Formula & Space group & Case & Theory & Result & experiment \\
\hline
Sc4TiN5 & C2/m & double counting: following, bands: r2scan, kelvin: 600 & r2SCAN+DMFT at 600 K, paramagnetic & paramagnet's gap by DMFT 0.0 eV; mass enhancement by DMFT 1.06; electronic heat capacity coefficient γ by DMFT, per formula unit 4.0 mJ/(mol K²); lasting local moment by DMFT 0.06 μB; instantaneous local moment by DMFT 1.315 μB & - \\
cubic intermetallic Hf$_{2}$Mn & Fd$\bar{3}$m, cubic & - & DFT-r2SCAN & shear modulus 61 GPa; Young's modulus 152 GPa & - \\
Ni5Zn3 & Cmmm & - & the RPA on formation and cohesion (on r2SCAN's orbitals) & cohesive energy by the RPA 3.26 eV per atom; formation energy by the RPA -0.18 eV per atom & - \\
(112) orthorhombic intermetallic HfTaNb$_{14}$ surface & Cmmm, orthorhombic & - & DFT-r2SCAN & surface energy 2.39 J/m² & - \\
B-O$_{5}$Ta$_{2}$ & - & - & DFT-r2SCAN & density 8.75 g/cm³; cohesive energy 7.39 eV/atom & O5Ta2 (phase not stated): cohesive energy 7.16 eV per atom (atomization enthalpy at 298 K, from measured heats, thermochemical cycle); O5Ta2 (rhombic): density 8.2 g/cm³ \\
InS$_{2}$Tl-III & P6$_{3}$/mmc, hexagonal & - & DFT-r2SCAN & magnetic moment 0.00 μB per atom & - \\
ZnMoN2 & P63mc & - & DFT-r2SCAN & density 7.49 g/cm³; energy above competing phases 8 meV/atom; cohesive energy 4.60 eV/atom & - \\
(103) tetragonal intermetallic FeCo$_{3}$Al$_{2}$ surface & P4/mmm, tetragonal & - & DFT-r2SCAN & surface energy 2.45 J/m² & - \\
Zr2Ir & I4/mcm & (101) surface & DFT-r2SCAN & surface energy 1.87 J/m² & - \\
monoclinic magnesium mercury telluride Mg$_{2}$HgTe$_{3}$ & Cc, monoclinic & - & r2SCAN+rVV10 & volume 33.8 Å³ per atom & - \\
CuZnP4O12 & C2/c & - & r2SCAN+U & largest atomic moment 0.80 μB; magnetisation 0.00 T; lead of parallel spins over the best other order -6 meV per magnetic atom & - \\
cubic tin fluoride SnF$_{3}$ & Fm$\bar{3}$m, cubic & - & DFT-r2SCAN & magnetic moment 0.00 μB per atom & - \\
HfNb2Mo & F-43m & (331) surface & DFT-r2SCAN & surface energy 2.35 J/m² & - \\
(110) B2 AuZn surface & Pm$\bar{3}$m, cubic & - & DFT-r2SCAN & surface energy 0.90 J/m² & - \\
GeSi7 & P-43m & - & DFT-HSE06 & computed least direct gap 0.96 eV; density 2.73 g/cm³; energy above competing phases 6 meV/atom & - \\
SmTl & P4/mmm & - & r2SCAN+rVV10 & formation energy -0.52 eV per atom & - \\